Computed values

Formula & Case & Method & Result \\
\hline
gaseous TiCl2(NH3) & name: amminedichlorotitanium & ωB97M-V//ωB97X-D3(BJ) & change in the cation's energy on relaxing from the neutral's geometry -0.34 eV \\
gaseous Sn(SiH3)2 & name: bis(silyl)tin & ωB97M-V//ωB97X-D3(BJ) & change in the cation's energy on relaxing from the neutral's geometry (the cation is rearranged) -0.91 eV; change in the anion's energy on relaxing from the neutral's geometry -0.15 eV \\
gaseous AsO2I & name: iododioxoarsenic & ωB97M-V//ωB97X-D3(BJ) & change in the cation's energy on relaxing from the neutral's geometry -0.25 eV; change in the anion's energy on relaxing from the neutral's geometry -1.35 eV \\
gaseous Al(iBu)3 & name: triisobutylaluminium (TIBA) & ωB97M-V//ωB97X-D3(BJ) & change in the cation's energy on relaxing from the neutral's geometry -0.86 eV \\
gaseous InMe2(CH2tBu) & name: dimethyl(neopentyl)indium & ωB97M-V//ωB97X-D3(BJ) & change in the cation's energy on relaxing from the neutral's geometry -1.01 eV \\
gaseous AsOCl & name: chlorooxoarsenic & ωB97M-V//ωB97X-D3(BJ) & change in the cation's energy on relaxing from the neutral's geometry -0.27 eV; change in the anion's energy on relaxing from the neutral's geometry -0.28 eV \\
gaseous BMe2(OH) & name: hydroxydimethylborane & ωB97M-V//ωB97X-D3(BJ) & change in the cation's energy on relaxing from the neutral's geometry -0.82 eV \\
gaseous Bi(OMe)3 & name: trimethoxobismuth & ωB97M-V//ωB97X-D3(BJ) & change in the cation's energy on relaxing from the neutral's geometry -0.80 eV \\